First-principles data

Crystal & System & Method & Remark & Result \\
\hline
bare Mo(110) & reaction MoO2Cl2 → MoO2Cl* + Cl* at a full inhibitor layer of phenylphosphonic acid (bound by PhPO3H2 → PC6H6O3* + ½ H2; 2.0 per nm²), less one molecule per cell,, 1.54 nm² cell & rev-vdW-DF2//r2SCAN+rVV10 & not checked against measurements & reaction energy (from the separated reactants to the adsorbed products) -4.76 eV \\
non-crystalline SiO₂ with 4.1 surface OH groups per square nanometer & reaction O-[C5H10F3Si]* + Ru(EtCp)2 → O-Ru(EtCp)* + [C5H10F3Si]EtCp (Ru(EtCp)2 = bis(ethylcyclopentadienyl)ruthenium) at a full inhibitor layer of (dimethylamino)dimethyl(3,3,3-trifluoropropyl)silane (bound by SiMe2(C2H4CF3)(NMe2) + H* → SiC5H10F3* + C2H7N; 2.1 per nm²), 1.45 nm² supercell, gas pressure 10 Pa & transition-state theory on optB88-vdW//r2SCAN+rVV10 & not checked against measurements; a higher saddle may lie on the way; one patch of a glass that a learned potential made; the slab has a lower form; with estimated vibrations & log10 of the net rate per site in s⁻¹, ignoring competing reactions (150 °C) -39.1; log10 of the net rate per site in s⁻¹, ignoring competing reactions (250 °C) -30.8; log10 of the net rate per site in s⁻¹, ignoring competing reactions (350 °C) -25.2 \\
bare Ru(0001) slab & bis(ethylcyclopentadienyl)ruthenium adsorbed on a full inhibitor layer of butyltrihydroxysilane (bound by Si(nBu)(OH)3 → SiC4H11O3* + ½ H2; 5.1 per nm²), surface cell area 1.57 nm² & r2SCAN+rVV10 & not checked against measurements & molecular adsorption energy (negative if bound) -0.70 eV \\
bare Co(0001) slab & reaction MoCl5 → MoCl4* + Cl* at a full inhibitor layer of trimethoxy(propyl)silane (bound by Si(nPr)(OMe)3 → SiC6H15O3* + ½ H2; 1.4 per nm²), less one molecule per cell,, surface cell area 1.47 nm² & rev-vdW-DF2//r2SCAN+rVV10 & not checked against measurements; an unconfirmed saddle; its electronic state is in doubt & transition-state energy (relative to the separated reactants) -4.03 eV; activation barrier (from the adsorbed state) 0.22 eV \\
bare TiN(100) & dicarbonyl(cyclopentadienyl)(ethyl)ruthenium adsorbed on a full inhibitor layer of bis(dimethylamino)dimethylsilane (bound by SiMe2(NMe2)2 → SiC4H12N* + C2H6N*; 1.1 per nm²), less one molecule per cell,, 1.78 nm² cell & transition-state theory on rev-vdW-DF2//r2SCAN+rVV10 & not checked against measurements; with estimated vibrations & Arrhenius activation energy of molecular desorption (250 °C) 0.84 eV; log10 of the rate constant of molecular desorption in s⁻¹ (150 °C) 9.0; log10 of the rate constant of molecular desorption in s⁻¹ (250 °C) 11.0; log10 of the rate constant of molecular desorption in s⁻¹ (350 °C) 12.2 \\
bare W(110) & HfCl4 adsorbed on a full inhibitor layer of imidazole (bound by imidazole → C3H3N2* + ½ H2; 6.1 per nm²), less one molecule per cell,, 1.48 nm² cell, gas at 10 Pa & transition-state theory on optB88-vdW//r2SCAN+rVV10 & not checked against measurements; the inhibitors move aside, over an unknown barrier; with estimated vibrations & log10 of the equilibrium fractional coverage by the intact molecule, ignoring reactions (250 °C) -2.5 \\
bare Pt(111) slab & reaction [C4H7O]* + Ru(tmm)(CO)3 → [C4H7O]Ru(tmm)(CO)2* + CO (Ru(tmm)(CO)3 = tricarbonyl(trimethylenemethane)ruthenium) at a full inhibitor layer of butanal (bound by butanal → C4H7O* + ½ H2; 5.4 per nm²), less one molecule per cell,, 1.67 nm² supercell, gas pressure 10 Pa & transition-state theory on r2SCAN+rVV10 & not checked against measurements; an unconfirmed saddle; the reference layer relaxed to a lower form; with estimated vibrations & log10 of the prefactor of the reaction from the adsorbed state in s⁻¹ (250 °C) 11.8 \\
Si(100)-(2×1), with one H on each dimer atom, carrying the product of MoOF4 → MoOF4* (with new covalent bonds, with further changes of bonds) & reaction MoF4(μ-O)* + H2 → MoHF3(μ-O)* + HF, surface cell area 1.18 nm² & rev-vdW-DF2//r2SCAN+rVV10 & not checked against measurements; a higher saddle may lie on the way; other bonds change too; the precursor's own reaction is doubtful; the saddle may be that of another motion & activation barrier (from the adsorbed state) 0.79 eV; transition-state energy (relative to the separated reactants) 0.74 eV; largest barrier from a minimum on the path itself 1.24 eV \\
amorphous Si₃N₄ surface with 4.3 NH₂ nm⁻² and 4.3 NH nm⁻² & reaction N-H* + HfCl4 → N-HfCl3* + HCl at a full inhibitor layer of (3-aminopropyl)triethoxysilane (bound by APTES → SiC9H22NO3* + H*; 1.7 per nm²), surface cell area 1.16 nm² & r2SCAN+rVV10 & not checked against measurements; its edge-sharing tetrahedra may be unusually reactive; one patch of a glass that a learned potential made; other bonds change too; the reference layer relaxed to a lower form; the slab has a lower form & reaction energy (from the separated reactants to the adsorbed products) -0.90 eV; reaction energy (from the separated reactants to the separated products) -0.06 eV \\
non-crystalline TiO₂ with 4.1 surface OH groups per square nanometer & reaction Mo(C6H6)2 → Mo(C6H6)* + C6H6, 1.46 nm² supercell, gas pressure 10 Pa & transition-state theory on HSE06-D3(BJ)//r2SCAN+rVV10 & r2SCAN+rVV10 missed its lab check on sticking probabilities; a lower path may exist; a spin crossing wasn't calculated; an electron probably moves on adsorption; one patch of a glass that a learned potential made; the adsorbed molecule is an ion; the saddle covers only part of the step; the saddle may be that of another motion & Arrhenius activation energy of the reaction from the adsorbed state (250 °C) 0.87 eV; log10 of the rate constant of the reaction from the adsorbed state in s⁻¹ (250 °C) 4.7 \\
H-terminated Si(100)-(2×1) (one H per dimer atom) vs. a-SiO₂ (4.1 OH/nm²) & initial uptake of bis(2,4-dimethylpentadienyl)ruthenium with no inhibitor, precursor partial pressure 10 Pa & transition-state theory on rev-vdW-DF2//r2SCAN+rVV10 (no better than guessing on published processes) & this method missed its lab check on sticking probabilities; first steps on ideal surfaces, not a film's selectivity; one patch of a glass that a learned potential made; the slab has a lower form; this approach missed its lab check on selectivity; uptake on H-terminated Si may be too low; uptake on SiO2 is rough & log10 of the uptake rate on H-terminated Si over that on SiO2 (150 °C) -3.2; log10 of the uptake rate on H-terminated Si over that on SiO2 (250 °C) -2.8; log10 of the uptake rate on H-terminated Si over that on SiO2 (350 °C) -2.2 \\
bare Cu(111) & bis(ethylcyclopentadienyl)ruthenium adsorbed on a full inhibitor layer of 1,2-ethanedithiol (bound by ethanedithiol → C2H5S2* + ½ H2; 6.1 per nm²), 1.48 nm² cell & r2SCAN+rVV10 & not checked against measurements & molecular adsorption energy (negative if bound) -0.74 eV \\